Simulation summary

| Compound | Space group | Theory | Remark | Energy relative to the composition-weighted average of TaNbN₂ and TaNbC₂ in their C2 forms [meV atom⁻¹] |
|---|---|---|---|---|
| Ta₃Nb₃C₂N₄ | C2 | DFT-r2SCAN | doubtful: it includes the strain energy of another functional's geometry | -51.65 |
| Ta3Nb3C4N2 | C2 | DFT-r2SCAN | doubtful: it includes the strain energy of another functional's geometry | -32.92 |
| Ta₃Nb₃C₅N | C2 | PET-OMat-S (machine-learned potential) | doubtful: the cell and its end members may not have kept one structure | -24.24 |